Calculated properties

[r2SCAN+rVV10] FeC2N2S2 in C2/m, +1.5% uniaxial strain along [100] (remark: not the ground state; without LO-TO splitting): top optical phonon = 2150 cm⁻¹
[r2SCAN] rhombohedral O8Sb2Sr3 in #166: volume = 15.8 Å³ per atom
[PBEsol] hexagonal AsC2SnTa4 in #187: energy of formation = -0.56 eV per atom
[LDA] tetragonal Ba2O6PbZr in #87 (remark: without LO-TO splitting): top optical phonon = 744 cm⁻¹
[PBEsol] hexagonal CuGeSr in #194: energy of formation = -0.42 eV per atom
[BLYP] rhombohedral F6NaRh in #148: density of states within about 0.2 eV of the Fermi level = 0.871 states/eV per atom, spin polarisation near the Fermi level = -100 %, largest spin moment on one atom = 1.173 μB
[MACE-MPA-0 (machine-learned potential)] trigonal Ir2MgSn2 in #164 (remark: without LO-TO splitting): top optical phonon = 270 cm⁻¹
[HSE06] rhombohedral CaO6Sc2Ti in #146: calculated band gap = 5.21 eV
[PET-MAD-S 1.6 (machine-learned potential)] Cd3AlGa2Sb3Te3 in Cm: shear modulus (Hill average) = 20.46 GPa, Young's modulus (Hill average) = 52.79 GPa, highest zone-centre vibration of the computed cell = 289.9 cm⁻¹, energy of mixing from CdAlSbTe and CdGaSbTe in the R3m structure = 1.680 meV/atom, Poisson's ratio (Hill average) = 0.290, longitudinal speed of sound in a polycrystal = 3.579 km/s
[HSEsol+SOC] monoclinic Br2Cl2CsCu2Tl in #5: hole mass (harmonic mean over directions) = 1.478 m_e, highest zone-centre vibration of the computed cell = 394.9 cm⁻¹
[HSE06] Zr4Si2CN in P-3m1, -1.5% biaxial strain in the (0001) plane: density of states within about 0.2 eV of the Fermi level = 0.274 states/eV per atom, energy relative to the unstrained cell = 6.107 meV/atom, mean in-plane stress, positive in tension = -4.282 GPa
[PET-OMAD-S (machine-learned potential)] tetragonal Ga2In3N5 in #119: shear modulus (Hill average) = 64.50 GPa, Young's modulus (Hill average) = 168.8 GPa, elastic constant C11 = 252.2 GPa, elastic constant C12 = 63.73 GPa, elastic constant C13 = 123.4 GPa, elastic constant C33 = 200.6 GPa
[r2SCAN+rVV10] Sn2S2SeTe in P3m1 (remark: without LO-TO splitting): top optical phonon = 321 cm⁻¹
[PBEsol] tetragonal Al3As2InP2 in #115, uniaxially strained by +1% along [110]: volume = 22.9 Å³ per atom
[PBEsol] AlB4N5 in R3m, -0.5% biaxial strain in the (0001) plane: calculated band gap = 2.47 eV
[TASK] B3N2As in R32: hole mass (harmonic mean over directions) = 1.061 m_e